Crystal	Symmetry	Method	Crystal density [g/cm3]	ΔE vs. competing phases [meV atom⁻¹]	Density of states at the Fermi energy [per eV per atom]
Cs3O	P63/mcm	rev-vdW-DF2	2.99	-8	0.50